First-principles data

With r2SCAN, we obtain for TiTa7 [P4/mmm] (remark: without LO-TO splitting) a highest-frequency Γ mode without LO–TO splitting of 209 1/cm.